When ZnRh2SnO6 (Cm) is calculated with r²SCAN+rVV10, the E_f is -1.36 eV/atom.